Simulation summary

chlorine-terminated Si(001)-2×1 surface, in-plane strain −1.5% (positive = tensile), reaction C (second layer) + Si (top layer) → C (top layer) + Si (second layer) (direct exchange between the top two layers; the two bonded atoms swap places directly, with no adatom or vacancy to help), 2.29 nm² surface cell by r²SCAN+rVV10 → ΔZPE‡ -0.04 eV, difference in zero-point energy between products and reactants (products minus reactants) 0.00 eV
zincblende boron nitride, C substitutional on N, minimum-energy configuration at every charge state by r2SCAN meta-GGA (remark: one charge would lose its carrier to a band; not checked against measurements) → (0/+1) donor level above the valence band -0.18 eV, pressure dependence of the (+1/0) level above EV, d(ET − EV)/dP -5 meV/GPa, d(EC − ET)/dp, +1/0 level 8 meV/GPa
ZrN (space group Fm-3m), randomly placed C atoms on N sites, 5.8 per 100 lattice sites, or 12% of the N sites by DFT (PBEsol) → shortest C–C distance 3.23 Å, minimum interatomic distance r_min for C-N pairs 3.19 Å, minimum interatomic distance r_min for C-Zr pairs 2.26 Å, shortest N–N distance 3.19 Å, minimum interatomic distance r_min for N-Zr pairs 2.26 Å, shortest Zr–Zr distance 3.19 Å
solution-phase reaction Sn(OH)3(NHSn(OH)3) + H3PO4 = Sn(OH)3(OP(O)(OH)2) + Sn(OH)3(NH2) (as written, in water), non-ionized species at 1 mol·L⁻¹ in pure water, solvent not modeled explicitly by PBE0-D3(BJ)/SMD//B3LYP-D4 (remark: checked against only a few measurements) → Gibbs free energy of reaction at 25 °C -23.1 kJ/mol
monoclinic hafnia, native Hf interstitial, charge -1, spin 1/2, about C1 symmetry, nucleus: Hf with 7 O at 2.03 to 2.27 Å, 5.09 Å from the atom with the most spin by HSE06 hybrid DFT → net unpaired spin inside the atomic Voronoi polyhedron 0.009 electrons, d-projected spin magnetization within the atom's PAW sphere 0.008 electrons
amorphous In-Ga-Zn-O (In:Ga:Zn = 3:2:1), O atom (bonded to 3 In and 1 Ga; 3.90 Å from the defect) at an O vacancy holding two H (charge +2; as one H on metal and a hydroxyl; the missing O was bonded to 2 In, 1 Ga and 1 Zn; nearest metals Ga at 1.9 Å, Zn at 2.4 Å, In at 2.7 Å, In at 3.0 Å and In at 3.7 Å) by LAK on r²SCAN geometries (remark: such values missed their lab check; a learned potential made the glass) → ¹⁷O quadrupole coupling constant (C_Q) 2.90 MHz
bare NiSi(010), in the setting Pnma, whose b is the shortest axis, etch step CH3F(g) → CH3 (on 2 Ni) + F (on 1 Si) (CH3F breaking its C-F bond), 1.13 nm² cell by r²SCAN+rVV10 (remark: the surface is metastable, as it has a lower form) → zero-point vibrational energy correction to the barrier from the adsorbed state -0.08 eV, ΔZPE‡ (separated reactants → TS) -0.04 eV, zero-point vibrational energy correction to the adsorption energy before reaction 0.04 eV, ZPE(product) − ZPE(separated reactants) -0.05 eV
gas-phase reaction BCl2(acac) → BCl(acac) + Cl, acac: acetylacetonato by a collision-limit estimate on CCSD(T)//PBE0-D3(BJ) (remark: not checked against measurements) → log10 of the upper limit to the high-pressure-limit rate constant (s⁻¹) at 200 °C -17.8, log10 of the upper limit to the high-pressure-limit rate constant (s⁻¹) at 300 °C -11.7, log10 of the upper limit to the high-pressure-limit rate constant (s⁻¹) at 400 °C -7.4
fourth transition state in the aqueous cleavage of the Si-N bond of Si(NH2)3-NHSi(NH2)3 (a cluster model of silicon nitride) by water (helped by H3PO4), 3 further explicit waters, etchant at 1 mol/L, associative path; at this point: Si-N breaks by B3LYP-D4/C-PCM → Si–N distance to the leaving group 3.113 Å, imaginary frequency magnitude 32 cm-1
amorphous Ga-Zn mixed oxide with a molar Ga-to-Zn ratio of 5:1, Ga atom (neighbours O at 1.82, 1.83, 1.84 and 1.87 Å; nearest metal Ga at 3.08 Å; 4.81 Å from the defect) at an O vacancy (charge +1; the missing O was bonded to 2 Ga and 1 Zn; nearest metals Ga at 1.8 Å, Zn at 2.0 Å, Ga at 2.7 Å, Ga at 3.2 Å and Ga at 3.7 Å) by HSE06 on r²SCAN geometries (remark: not checked against measurements; a learned potential made the glass; this method's Ga and In couplings were 30 to 70% too small in two measured radicals; the isotropic part lacks core polarization; this form is never the stable one in HSE06) → isotropic hyperfine coupling a_iso of gallium-69 54.5 MHz, smallest-magnitude ⁶⁹Ga A-tensor principal value 52.5 MHz, gallium-69 principal hyperfine parameter A of intermediate magnitude 53.0 MHz, ⁶⁹Ga hyperfine principal value (largest in magnitude) 58.0 MHz
O atom elimination from SiO(OH) upon gas-phase electron capture to leave the Si(OH)⁻ anion by r²SCAN-D4//ωB97X-D3(BJ) (remark: not checked against measurements) → thermodynamic threshold energy at 0 K 5.33 eV
gas-phase dissociation HNEtMe → NHEt + CH3, parent molecule: ethylmethylamine by r²SCAN-D4//ωB97X-D3(BJ) (remark: not checked against measurements) → dissociation energy at 0 K 3.05 eV